Within sX-LDA, NaAgSe (space group F-43m) is found to have a calculated smallest valence-to-conduction band gap at the same k-point of 0.988 eV. Within HISS, tetragonal TiMoCo$_6$ (space group P4/mmm) is found to have a calculated E$_{gap}$ of 0.00 eV. Within HSE06, tetragonal ordered Mg$_{0.25}$Cd$_{0.25}$Hg$_{0.5}$Se (space group I$\bar{4}$2m) (+0.8% [100] uniaxial strain) is found to have a cell volume per atom of 28.6 Å^3/atom. Mg2HfZr7Zn2 (space group I4mm) was studied in PBEsol (remark: without LO-TO splitting), where its maximum zone-center phonon frequency (no LO-TO splitting) equals 229 cm⁻¹.